{"compound": "chromium disilicide", "space_group": "I4/mmm", "method": "PBEsol", "ρ_calc [g/cm^3]": 5.156, "mean distance to the closest neighbouring atom [Å]": 2.450, "lattice parameter along the a axis [Å]": 3.053, "unit-cell edge length c [Å]": 7.477, "shortest interatomic distance involving Cr [Å]": 2.478, "measured": "CrSi2 (hexagonal, P6222): density 4980 kg/m³"}
{"compound": "Ga2NAs", "space_group": "P3m1", "system": "on the lattice of Ga2NP", "method": "RPBE", "calculated band gap E_g [eV]": 0.00}
{"compound": "Cd3Ga", "space_group": "R-3m", "method": "PBEsol", "mean atomic volume [Å³/atom]": 20.4}
{"compound": "In3PAs2", "space_group": "I-4m2", "method": "GFN1-xTB (tight binding)", "mean atomic volume [Å³/atom]": 27.5}
{"compound": "Fe3P", "space_group": "I-4", "method": "PET-OMat-S (machine-learned potential)", "mean atomic volume [Å³/atom]": 11.1}
{"compound": "ordered TiGa0.5Al0.5", "space_group": "Cmmm", "method": "LDA", "remark": "doubtful: it includes the strain energy of another functional's geometry", "formation energy from the elements [eV atom⁻¹]": -0.48}
{"compound": "rock-salt InSb", "space_group": "Fm-3m", "system": "-0.5% uniaxial strain along [111]", "method": "PBEsol", "lattice parameter along the a axis [Å]": 6.038, "ρ_calc [g/cm^3]": 7.137, "mean distance to the closest neighbouring atom [Å]": 3.019, "shortest center-to-vertex distance in the In coordination polyhedron [Å]": 3.019, "distance from indium to the furthest atom in its first coordination sphere [Å]": 3.019, "mean transverse normal strain [%]": 0.240, "measured": "unstrained InSb (F-43m): density 5.8 g/cm³"}
{"compound": "Hf2ZrMoSi4", "space_group": "Pmmm", "method": "PBE", "mean atomic volume [Å³/atom]": 16.9}
{"compound": "Cs3AuTe", "space_group": "P63/mmc", "method": "r²SCAN", "calculated minimum direct band gap [eV]": 2.321}
{"compound": "L12 MgAg3", "space_group": "Pm-3m", "method": "PBEsol", "second-order elastic constant C44 [GPa]": 51.23, "ν_H": 0.346, "longitudinal wave speed c_L in a polycrystal [km s⁻¹]": 4.043, "S-wave velocity of the polycrystalline material [km s⁻¹]": 1.961, "Debye temperature derived from elastic moduli [K]": 255.3}
{"compound": "ordered Hf0.2Zr0.8O2", "space_group": "I4/mmm", "method": "PBEsol", "remark": "doubtful", "directionally averaged hole effective mass (harmonic mean) [mₑ]": 0.730}
{"compound": "TaWSe2Te2", "space_group": "P3m1", "method": "rev-vdW-DF2", "lattice parameter along the a axis [Å]": 3.488, "unit-cell edge length c [Å]": 13.54, "ρ_calc [g/cm^3]": 9.054, "mean distance to the closest neighbouring atom [Å]": 2.644}
{"compound": "ordered In0.5Ga0.5As0.5Sb0.5", "space_group": "Pmm2", "method": "PET-MAD-S 1.6 (machine-learned potential)", "remark": "without LO-TO splitting", "highest optical phonon frequency at Γ [1/cm]": 226}
{"compound": "MgCd5S3Se3", "space_group": "P3m1", "method": "PBE+D4", "directionally averaged hole effective mass (harmonic mean) [mₑ]": 0.319}
{"compound": "Ga4AsP3", "space_group": "Amm2", "method": "SevenNet-l3i5 (machine-learned potential)", "remark": "without LO-TO splitting", "highest optical phonon frequency at Γ [1/cm]": 340}
{"compound": "KLaFeTaO6", "space_group": "F-43m", "method": "PBE", "near-Fermi-level density of states (DOS, window half-width ≈ 0.2 eV) [states/eV per atom]": 0.428, "spin polarization around the Fermi energy [%]": -99.99, "maximum atom-resolved spin moment [Bohr magnetons]": 0.904}